| Formula | Symmetry | Theory | Result |
|---|---|---|---|
| C₁₄H₁₈I₂N₂P₂ | P2₁, no. 4 | r2SCAN+rVV10 | density of states effective mass for electrons 8.6 m_0; conduction band effective density of states N_c at 300 K 6.3e+20 per cm³; energy distance from the lowest conduction band to the next 0.02 eV; effective mass of a hole (m*_h) 2.5 m_0; m_dh* 4.8 m_0; valence-band effective DOS at 300 K 2.6e+20 per cm³ |
| Cu₂CrS₄ (copper chromium sulfide) | I4̄2m, no. 121 | r2SCAN+rVV10 | density of states effective mass for electrons 1.9 m_0; conduction band effective density of states N_c at 300 K 6.8e+19 per cm³; energy distance from the lowest conduction band to the next 0.03 eV; effective mass of a hole (m*_h) 0.92 m_0; m_dh* 3.0 m_0; valence-band effective DOS at 300 K 1.3e+20 per cm³ |
| FrSnS₃ (francium tin sulfide) | P1̄, no. 2 | r2SCAN+rVV10 | density of states effective mass for electrons 1.2 m_0; conduction band effective density of states N_c at 300 K 3.5e+19 per cm³; energy distance from the lowest conduction band to the next 0.49 eV; effective mass of a hole (m*_h) 5.0 m_0; m_dh* 7.7 m_0; valence-band effective DOS at 300 K 5.4e+20 per cm³ |
| KGdPdO₃ (potassium gadolinium palladium oxide) | C2/m, no. 12 | r²SCAN | density of states effective mass for electrons 3.4 m_0; conduction band effective density of states N_c at 300 K 1.6e+20 per cm³; E(next same-spin CB) − E(lowest CB) 0.13 eV; effective mass of a hole (m*_h) 2.5 m_0; m_dh* 10 m_0; valence-band effective DOS at 300 K 8.1e+20 per cm³ |
| Th₂TiN₄ (thorium titanium nitride) | Cmce, no. 64 | r²SCAN | density of states effective mass for electrons 0.62 m_0; conduction band effective density of states N_c at 300 K 1.2e+19 per cm³; energy distance from the lowest conduction band to the next 0.51 eV; effective mass of a hole (m*_h) 0.34 m_0; m_dh* 0.99 m_0; valence-band effective DOS at 300 K 2.5e+19 per cm³ |
| LaBi₃Ti₃O₁₂ (lanthanum bismuth titanium oxide) | Pc, no. 7 | r²SCAN | density of states effective mass for electrons 1.4 m_0; conduction band effective density of states N_c at 300 K 4.1e+19 per cm³; energy distance from the lowest conduction band to the next 0.09 eV; effective mass of a hole (m*_h) 5.6 m_0; m_dh* 7.5 m_0; valence-band effective DOS at 300 K 5.1e+20 per cm³ |
| KIn₅S₈ (potassium indium sulfide) | C2/m, no. 12 | r²SCAN | density of states effective mass for electrons 0.20 m_0; conduction band effective density of states N_c at 300 K 2.2e+18 per cm³; energy distance from the lowest conduction band to the next 0.69 eV; effective mass of a hole (m*_h) 1.3 m_0; m_dh* 3.9 m_0; valence-band effective DOS at 300 K 1.9e+20 per cm³ |
| Li₂O₆PaSb | R3̄, no. 148 | r²SCAN | density of states effective mass for electrons 44 m_0; conduction band effective density of states N_c at 300 K 7.3e+21 per cm³; energy distance from the lowest conduction band to the next 0.01 eV; effective mass of a hole (m*_h) 1.3 m_0; m_dh* 4.0 m_0; valence-band effective DOS at 300 K 2e+20 per cm³ |
| OPoZr | P4/nmm, no. 129 | r2SCAN+rVV10 | density of states effective mass for electrons 3.9 m_0; conduction band effective density of states N_c at 300 K 1.9e+20 per cm³; energy distance from the lowest conduction band to the next 0.18 eV; effective mass of a hole (m*_h) 0.41 m_0; m_dh* 2.6 m_0; valence-band effective DOS at 300 K 1e+20 per cm³ |
| Fr2NaEuBr6 | Fm-3m | r2SCAN+rVV10 | density of states effective mass for electrons 6.5 m_0; conduction band effective density of states N_c at 300 K 4.2e+20 per cm³; E(next same-spin CB) − E(lowest CB) 4.16 eV; effective mass of a hole (m*_h) 3.0 m_0; m_dh* 7.8 m_0; valence-band effective DOS at 300 K 5.5e+20 per cm³ |
| At₆TiV | P3̄1m, no. 162 | r2SCAN+rVV10 | density of states effective mass for electrons 1.5 m_0; conduction band effective density of states N_c at 300 K 4.7e+19 per cm³; E(next same-spin CB) − E(lowest CB) 0.05 eV; effective mass of a hole (m*_h) 1.7 m_0; m_dh* 6.9 m_0; valence-band effective DOS at 300 K 4.5e+20 per cm³ |
| C₃₂H₃₄N₂O₂S₂ | P1̄, no. 2 | r2SCAN+rVV10 | density of states effective mass for electrons 5.8 m_0; conduction band effective density of states N_c at 300 K 3.5e+20 per cm³; energy distance from the lowest conduction band to the next 2.10 eV; effective mass of a hole (m*_h) 6.1 m_0; m_dh* 4.8 m_0; valence-band effective DOS at 300 K 2.7e+20 per cm³ |
| Sm₄HoN₅ (samarium holmium nitride) | I4, no. 79 | r²SCAN | density of states effective mass for electrons 0.24 m_0; conduction band effective density of states N_c at 300 K 2.9e+18 per cm³; energy distance from the lowest conduction band to the next 1.29 eV; effective mass of a hole (m*_h) 0.54 m_0; m_dh* 1.3 m_0; valence-band effective DOS at 300 K 3.5e+19 per cm³ |
| K₃SrMn₂Cl₉ (potassium strontium manganese chloride) | P3̄m1, no. 164 | r2SCAN+U+rVV10 | density of states effective mass for electrons 0.79 m_0; conduction band effective density of states N_c at 300 K 1.8e+19 per cm³; E(next same-spin CB) − E(lowest CB) 0.07 eV; effective mass of a hole (m*_h) 7.6 m_0; m_dh* 16 m_0; valence-band effective DOS at 300 K 1.5e+21 per cm³ |
| CsF₁₁Sb₂ | P2₁/c, no. 14 | r²SCAN | density of states effective mass for electrons 0.98 m_0; conduction band effective density of states N_c at 300 K 2.4e+19 per cm³; energy distance from the lowest conduction band to the next 0.18 eV; m_dh* 32 m_0; valence-band effective DOS at 300 K 4.6e+21 per cm³; valence-band separation E_v1 − E_v2 0.00 eV |
| LaGaSe₂ (lanthanum gallium selenide) | Cm, no. 8 | r2SCAN+rVV10 | density of states effective mass for electrons 1.0 m_0; conduction band effective density of states N_c at 300 K 2.7e+19 per cm³; energy distance from the lowest conduction band to the next 0.86 eV; effective mass of a hole (m*_h) 0.40 m_0; m_dh* 0.39 m_0; valence-band effective DOS at 300 K 6.1e+18 per cm³ |
| Ge₂HgS₄ | I4/m, no. 87 | r2SCAN+rVV10 | density of states effective mass for electrons 0.50 m_0; conduction band effective density of states N_c at 300 K 9e+18 per cm³; energy distance from the lowest conduction band to the next 2.14 eV; effective mass of a hole (m*_h) 1.4 m_0; m_dh* 1.5 m_0; valence-band effective DOS at 300 K 4.8e+19 per cm³ |
| Tl2AgGaF6 | Fm-3m | r²SCAN | density of states effective mass for electrons 1.3 m_0; conduction band effective density of states N_c at 300 K 3.8e+19 per cm³; energy distance from the lowest conduction band to the next 1.18 eV; effective mass of a hole (m*_h) 3.0 m_0; m_dh* 13 m_0; valence-band effective DOS at 300 K 1.2e+21 per cm³ |
| SrCuScTe3 | Cmcm | r2SCAN+rVV10 | density of states effective mass for electrons 0.76 m_0; conduction band effective density of states N_c at 300 K 1.7e+19 per cm³; energy distance from the lowest conduction band to the next 0.15 eV; effective mass of a hole (m*_h) 0.38 m_0; m_dh* 0.47 m_0; valence-band effective DOS at 300 K 8.1e+18 per cm³ |
| Fr₃RbSe₂ (francium rubidium selenide) | P4̄m2, no. 115 | r2SCAN+rVV10 | density of states effective mass for electrons 0.29 m_0; conduction band effective density of states N_c at 300 K 3.9e+18 per cm³; energy distance from the lowest conduction band to the next 1.05 eV; effective mass of a hole (m*_h) 2.2 m_0; m_dh* 2.1 m_0; valence-band effective DOS at 300 K 7.8e+19 per cm³ |
| C12H13BrO2 | C2 | r2SCAN+rVV10 | density of states effective mass for electrons 3.4 m_0; conduction band effective density of states N_c at 300 K 1.6e+20 per cm³; energy distance from the lowest conduction band to the next 0.20 eV; m_dh* 20 m_0; valence-band effective DOS at 300 K 2.2e+21 per cm³; valence-band separation E_v1 − E_v2 0.00 eV |
| neptunium tribromide (NpBr₃) | P6₃/m, no. 176 | r2SCAN+rVV10 | density of states effective mass for electrons 30 m_0; conduction band effective density of states N_c at 300 K 4.2e+21 per cm³; E(next same-spin CB) − E(lowest CB) 0.00 eV; effective mass of a hole (m*_h) 38 m_0; m_dh* 24 m_0; valence-band effective DOS at 300 K 3e+21 per cm³ |
| Fr2SrF4 | I4/mmm | r²SCAN | density of states effective mass for electrons 0.41 m_0; conduction band effective density of states N_c at 300 K 6.6e+18 per cm³; energy distance from the lowest conduction band to the next 1.47 eV; effective mass of a hole (m*_h) 9.9 m_0; m_dh* 13 m_0; valence-band effective DOS at 300 K 1.1e+21 per cm³ |
| BrHITl | R3m, no. 160 | r2SCAN+rVV10 | density of states effective mass for electrons 0.84 m_0; conduction band effective density of states N_c at 300 K 1.9e+19 per cm³; energy distance from the lowest conduction band to the next 1.43 eV; effective mass of a hole (m*_h) 2.7 m_0; m_dh* 11 m_0; valence-band effective DOS at 300 K 8.6e+20 per cm³ |